First-principles data

| Formula | System | Theory | Remark | ε(-1/-3) − E_VBM at +2% (001) biaxial strain, lowest-energy orientation [eV] |
|---|---|---|---|---|
| bixbyite In2O3 | complex of a magnesium dopant on an indium site and a missing indium atom, most stable geometry for each charge state | HSE06 | the pair may not be bound; the supercell may bias an open shell's anisotropy; its two charges lie on unlike sites or axes; a charge isn't stable at this strain; not checked against measurements | 2.491 |